Simulation summary

PBE gives BiFeO₃ in R3c, no. 161 (-1% (0001) biaxial strain) (remark: not the ground state) a density of states within about 0.2 eV of the Fermi energy of 0.523 states/eV per atom, a spin polarization near the Fermi level of -57.15 % and a largest on-site spin moment of 3.402 Bohr magnetons. Experimentally, unstrained BiFeO3 (R3c) has an ordered moment of 3.75 μB (for Fe). PBE+U predicts that Cu₂ReMoO₆ in R3̄, no. 148 has a density of states within about 0.2 eV of the Fermi energy of 0.546 states/eV per atom.